Simulation summary

We ran MACE-MPA-0 (machine-learned potential) on MgCd5ZnTe7 in R3m and found that its energy of formation is -0.54 eV per atom.
When Li3SbSe2Te2 in Cmm2 is calculated with MACE-MPA-0 (machine-learned potential), the volume is 36.2 Å³ per atom.
We ran rVV10 on MgSc2Hf in P4/mmm and found that its volume is 23.2 Å³ per atom.
When Y2Fe2Ga in Immm (on the lattice of Y2Ru2Ga) is calculated with r2SCAN meta-GGA, the mean distance to the nearest neighbour is 2.689 Å and the mean distance from the Fe site to its 10 nearest neighbours is 2.880 Å.
We ran r2SCAN meta-GGA on Mg3N2 in P-3m1 and found that its computed band gap is 2.34 eV. In the lab, Mg3N2 (anti-bixbyite, Ia-3) shows a band gap of 2.8 eV.
We ran HSE06 hybrid DFT on NiAlGe in F-43m (P = 8 GPa) and found that its density of states within about 0.2 eV of the Fermi level is 0.260 states/eV per atom and its mean Fermi velocity is 11.46 10⁵ m/s.
When Al4PBiSb2 in P-4m2 is calculated with DFT (PBEsol), the elastic constant C13 is 43.16 GPa, the elastic constant C33 is 82.13 GPa, the elastic constant C44 is 36.95 GPa, the Poisson's ratio (Hill average) is 0.278, the longitudinal speed of sound in a polycrystal is 4.642 km/s and the transverse speed of sound in a polycrystal is 2.573 km/s.
We ran HSE06+D3(BJ) on Cu2Bi2O2SSe in P4mm (uniaxial strain ε = -1.2% along [001]) (remark: without LO-TO splitting) and found that its top optical phonon is 459 cm⁻¹.
We ran N12 on Ba4TeSe3 in R-3m and found that its computed smallest direct gap is 1.999 eV.
We ran HSE06 hybrid DFT on Sr2TaNO3 in Cmcm and found that its computed band gap is 1.97 eV.
We ran HSE06 hybrid DFT on RuCo4Al5 in P4/mmm (remark: doubtful: it includes the strain energy of another functional's geometry) and found that its energy of formation is -0.53 eV per atom.
When HgZn2Te3 in C2221 is calculated with r2SCAN meta-GGA, the computed band gap is 0.90 eV.
When Ta2Mo in P-3m1 is calculated with SevenNet-l3i5 (machine-learned potential), the energy of formation is -0.15 eV per atom.
We ran DFT (PBEsol) on In2GaAl3P6 in P31m and found that its static permittivity is 11.8.
We ran r2SCAN meta-GGA on Ge7C in Amm2 ((001)-plane biaxial strain: -1.6%) and found that its density of states within about 0.2 eV of the Fermi level is 0.084 states/eV per atom, its energy relative to the unstrained cell is 5.081 meV/atom and its mean in-plane stress, positive in tension is -2.577 GPa.
When Ca4Se2BrCl3 in Cm is calculated with evGW0@r²SCAN, the computed band gap is 5.95 eV.